Crystal	Space group	Functional	net spin moment [μB per atom]
BaMgS4 (barium magnesium sulfide)	P4/nbm	r²SCAN	0.00
BaMg2Ag4Ge2 (barium magnesium silver germanide)	P4/mmm	GGA-PBEsol	0.00
Hg3In2Se6	Cm	optB86b-vdW	0.00
MgHgPb	I4mm	r²SCAN	0.00
calcium orthosilicate	Pna21	r²SCAN	0.00
CaNiGeH	P4/nmm	GGA-PBEsol	0.00
CuBe2BS4	Pc	HSE	0.00
Lu3BeB5 (lutetium beryllium boride)	P-62m	r²SCAN	0.00
Li2PbO2 (lithium lead oxide)	Fdd2	GGA-PBE	0.00
RbTlH2S2	I4/m	HSE	0.00
UScB4	P6/mmm	r²SCAN	0.21
Rb2TeSe4	C2/m	r2SCAN+rVV10	0.00
Rb4Au3Br (rubidium gold bromide)	Im-3m	r2SCAN+rVV10	0.00
tin(IV) oxide	I4/m	r²SCAN	0.00
ZrSb2S5	C2/m	r2SCAN+rVV10	0.00
RbYO2 (rubidium yttrium oxide)	P63/mmc	r²SCAN	0.00
N3O5F	P1	r2SCAN+D4	0.00
Cr3Al2Si4 (chromium aluminum silicide)	C2	r²SCAN	0.22
ThTiO4 (thorium titanium oxide)	I41/a	r²SCAN	0.00
KCo2In9 intermetallic	P6/mmm	r²SCAN	0.00
ZrCo2Ge2 (zirconium cobalt germanide)	I4/mmm	r²SCAN	0.00
K2LiBP2	Immm	r2SCAN+rVV10	0.00
LuAgMgS3 (lutetium silver magnesium sulfide)	P3m1	r²SCAN	0.00
PtS2Cl6	P-1	r2SCAN+D4	0.00